ZrSnN2Cl2 in Pmm2 by PET-MAD-S 1.6+D3(BJ) (machine-learned potential) → average volume per atom 19 A^3/atom
VMoPt4(100) surface in C2/m, monoclinic, film 4.2 angstroms in thickness by PBE → N(E) within ~0.2 eV of E_F 1.986 states/eV per atom
Mg2PCl(11-20) surface in P-6m2, hexagonal, film 6.7 angstroms in thickness by r2SCAN → mean distance to the closest neighbouring atom 2.531 Å, vertical distance between the film's topmost and bottommost nuclei 4.748 Å, shortest interatomic distance 2.439 Å
Si2CGe in Pmn2_1, orthorhombic, In_Si (3-fold site), 25% In-doped by PBEsol (remark: doubtful) → N(E) within ~0.4 eV of E_F 0.095 states/eV per atom
Fe2Co3Mn3 in Pmmm, orthorhombic by PET-OMat-S (machine-learned potential) → average volume per atom 11 A^3/atom
ZrHfO4(100) surface in I-4m2, tetragonal, film 4.0 angstroms in thickness by PBEsol → ionization energy 7.4 eV
In2PSb(11-20) surface in R3m, rhombohedral, film 6.7 angstroms in thickness by PBE → CBM depth below vacuum 4.4 eV
ScNbC2 in R-3m, rhombohedral by rev-vdW-DF2 → computed electronic band gap 0.0 eV